DFT results

Calculations on the reaction Hf* + 4 F* + 2 Si(CH3)3(OCH3)(g) → Hf vacancy + HfF2(OCH3)2(g) + 2 SiF(CH3)3(g) at a top Hf atom (originally bonded to 5 F and 1 O) on amorphous HfO2 with 6.7 F per nm² (1.19 nm² cell) with r2SCAN+rVV10 (remark: this method missed its lab check on which materials etch; one patch of a glass that a learned potential made; the surface is metastable, as it has a lower form) yield an overall reaction energy per removed atom of 4.03 eV.

Calculations on the reaction Zr* + 4 F* + Hhfac(g) → Zr vacancy + ZrF3(hfac)(g) + HF(g) at a top Zr atom (originally bonded to already come out onto the surface, 6.4 Å from its site, and has 6 F) on ZrO2(-111) (monoclinic, fluorinated surface, 18.0 F/nm²) (with surface reconstruction, 1.33 nm² surface cell) with rev-vdW-DF2//r2SCAN+rVV10 (remark: r2SCAN+rVV10 missed its lab check on which materials etch; the surface has many rebuilt forms, and lower ones may exist; the surface is metastable, as it has a lower form) yield an overall reaction energy per removed atom of 2.03 eV.

With r2SCAN+rVV10, we obtain for the reaction Ni* + 2 F* + Al(CH3)3(g) → Ni vacancy + NiF(CH3)(g) + AlF(CH3)2(g) at a top Ni atom (originally bonded to 5 F) on NiF2(110) (1.20 nm² slab cell) (remark: this method missed its lab check on which materials etch) an overall reaction energy per removed atom of 4.76 eV.

With r2SCAN+rVV10, we obtain for the reaction Al* + 3 F* + NH3(g) → Al vacancy + AlF3(NH3)(g) at a top Al atom (originally bonded to 3 O and 3 F) on fluorinated α-Al2O3(0001) with 15.3 F/nm² (1.37 nm² slab cell) (remark: not checked against measurements) an overall reaction energy per removed atom of 2.98 eV.

With rev-vdW-DF2//r2SCAN+rVV10, we obtain for the reaction Ca* + 2 F* + 2 Hacac(g) → Ca vacancy + Ca(acac)2(g) + 2 HF(g) at a top Ca atom (originally bonded to 7 F) on CaF2(111) (1.52 nm² cell) (remark: r2SCAN+rVV10 missed its lab check on which materials etch) an overall reaction energy per removed atom of 4.93 eV.

With rev-vdW-DF2//r2SCAN+rVV10, we obtain for the etch reaction MnCl2(s) + 2 CH4(g) → Mn(CH3)2(g) + 2 HCl(g) of solid MnCl2 (R-3m) (remark: only r2SCAN+rVV10 has a lab check's verdict) an overall reaction energy per removed atom of 6.22 eV.

With rev-vdW-DF2//r2SCAN+rVV10, we obtain for the reaction La* + 3 F* + 2 H(Me2amd)(g) → La vacancy + LaF(Me2amd)2(g) + 2 HF(g) (Me2amd = N,N'-dimethylacetamidinate) at a top La atom (originally bonded to 9 F) on LaF3(0001) (1.33 nm² slab cell) (remark: r2SCAN+rVV10 missed its lab check on which materials etch) an overall reaction energy per removed atom of 6.36 eV.

Calculations on the reaction Zr* + 4 F* + 4 SiCl4(g) → Zr vacancy + ZrCl4(g) + 4 SiFCl3(g) at a top Zr atom (originally bonded to already come out onto the surface, 6.4 Å from its site, and has 6 F) on ZrO2(-111) (monoclinic, fluorinated surface, 18.0 F/nm²) (with surface reconstruction, 1.33 nm² surface cell) with RPBE//r2SCAN+rVV10 (remark: r2SCAN+rVV10 missed its lab check on which materials etch; the surface has many rebuilt forms, and lower ones may exist; the surface is metastable, as it has a lower form) yield an overall reaction energy per removed atom of 0.02 eV.

Calculations on the etch reaction AlF3(s) + CH4(g) → AlF2(CH3)(g) + HF(g) of solid AlF3 (R-3c) with ωB97M-V//r2SCAN+rVV10 (remark: only r2SCAN+rVV10 has a lab check's verdict) yield an overall reaction energy per removed atom of 4.95 eV.

With r2SCAN+rVV10, we obtain for the reaction Sc* + 3 F* + 3 HI(g) → Sc vacancy + ScI3(g) + 3 HF(g) at a top Sc atom (originally bonded to 5 F) on 5-fold site on the ScF3(100) surface (1.62 nm² slab cell) (remark: this method missed its lab check on which materials etch; the vacancy's form may be peculiar to r2SCAN+rVV10) an overall reaction energy per removed atom of 6.03 eV.

Calculations on the etch reaction AgCl(s) + SMe2(g) → AgCl(SMe2)(g) of solid AgCl (Fm-3m) with r2SCAN+rVV10 yield an overall reaction energy per removed atom of 0.95 eV.

With HSE06-D3(BJ)//r2SCAN+rVV10, we obtain for the reaction Zn* + 2 Cl* + 2 Hacac(g) → Zn vacancy + Zn(acac)2(g) + 2 HCl(g) at a top Zn atom (originally bonded to 4 Cl) on (100) surface of δ-ZnCl2 (1.82 nm² slab cell) (remark: r2SCAN+rVV10 missed its lab check on which materials etch) an overall reaction energy per removed atom of 2.97 eV.